HfO10VZr3 (R3m) was studied in GGA-PBEsol, where its magnetic moment per atom equals 0.07 Bohr magnetons per atom.